compound & symmetry & functional & reciprocal screening length [Å⁻¹] \\
\hline
Na$_{2}$Sn$_{4}$O$_{9}$ & No. 165 & a fit to the RPA's screening (on r²SCAN's bands) & 1.38 \\
InGaTeSe & P-6m2 & a fit to the RPA's screening (on r²SCAN's bands) & 1.15 \\
CF-type monocalcium aluminate & - & a fit to the RPA's screening (on r²SCAN's bands) & 1.50 \\
NaInGeSe$_{4}$ & No. 82 & a fit to the RPA's screening (on r²SCAN's bands) & 1.15 \\
Na3GeTe3 & C2/c & a fit to the RPA's screening (on r²SCAN's bands) & 1.05 \\
Rb$_{2}$CuVS$_{4}$ & No. 70 & a fit to the RPA's screening (on r²SCAN's bands) & 1.21 \\
pyrargyrite Ag3SbS3 & R3c & a fit to the RPA's screening (on r²SCAN's bands) & 1.29 \\
kalsilite (KAlSiO$_{4}$) & No. 173 & a fit to the RPA's screening (on r²SCAN's bands) & 1.37 \\
BiRhTe & P213 & a fit to the RPA's screening (on r²SCAN's bands) & 1.31 \\
ordered Mg$_{0.5}$Cd$_{0.25}$Zn$_{0.25}$S & No. 121 & a fit to the RPA's screening (on r²SCAN's bands) & 1.23 \\
Mg$_{2}$CdTe$_{3}$ & No. 36 & a fit to the RPA's screening (on r²SCAN's bands) & 1.10 \\
Ag2CdSnTe4 & I-42m & a fit to the RPA's screening (on r²SCAN's bands) & 1.13 \\